Computed values

Formula, Space group, Functional, Remark, Magnetization M [μB per atom]
Al₈Pd₄Fe₃, Pm-3m, DFT-r2SCAN, -, 0.08
GaTe₂O₄F₃, C2/c, HSE06+D3, -, 0.00
Mn₂Nb₄Ge, Cmmm, DFT-r2SCAN, -, 0.00
FeScC₂, P6₃/mmc, DFT-PBEsol, -, 0.37
NiBi₂S₄, R-3m, r2SCAN+rVV10, -, 0.00
NbInBiTe₅, P3, r2SCAN+rVV10, the magnetic order is undecided, 0.05
Dy₃SbO₃, C2/m, r2SCANh, 4f moments left out, 0.00
Bi2PoTeSe, P2/m, r2SCAN+D4, -, 0.00
AgTa₃Si, Cm, DFT-r2SCAN, -, 0.00
Ti5Fe6Ga, Cmmm, DFT-r2SCAN, -, 0.00
Mn₂MoC, Cmcm, DFT-PBEsol, -, 0.00
ZrFe₂S₇, Cm, r2SCAN+rVV10, -, 0.01